Crystal  Functional  Remark  Segregation energy from its most stable site in bulk W (negative if bound) [eV]
Si diffusion along the Σ3 (110) twist grain boundary in bcc W  RPBE  the same calculation in r2SCAN missed its lab check  -0.31